α-cristobalite SiO₂(101) slab with 4.9 single Si–OH groups per square nanometer of surface, reaction Mg-O-H* + SiMe3(NMe2) → Mg-O-SiMe3* + HNMe2 (next cycle's ligand exchange; following O-H* + MgCp2 → O-Mg(C5H5)* + CpH and then O-Mg(C5H5)* + H2O → O-Mg(OH)* + CpH; the grafted Mg is bonded to two O and one OH of the surface), 1.63 nm² cell | HSE06-D3(BJ)//r²SCAN+rVV10 (remark: not checked against measurements; the reference surface relaxed to a lower form; the starting fragment isn't quite the equation's) | energy change on reactant adsorption (adsorbed minus separated) -1.06 eV
Si(110) with a single hydrogen atom chemisorbed on each first-layer silicon atom, etch step (*Si)(*SiH)2Si(CH3) + HCl(g) → (*Si)(*SiH)SiCl(CH3) + *SiH2 (HCl breaking the Si-Si chain bond), 1.25 nm² cell | HSE06-D3(BJ)//r²SCAN+rVV10 (remark: not checked against measurements) | energy change on adsorption of the intact reactant (negative if bound) -0.20 eV | reaction energy from separated reactants to product 1.32 eV | ΔE_rxn (separated reactants → product, best site found) 0.81 eV
Ge(100)-(2×1) passivated with one Cl per dimer atom (two per dimer), etch step (*Ge)2(*GeCl)GeCl + Cl2(g) → (*Ge)(*GeCl)GeCl2 + *GeCl (Cl2 breaking the Ge-Ge back bond), 1.28 nm² cell | HSE06-D3(BJ)//r²SCAN+rVV10 with a ωB97M-V cluster correction (remark: not checked against measurements) | energy of adsorption before the reaction step (negative if bound) -0.17 eV | reaction energy from the separated reactants to the product -1.49 eV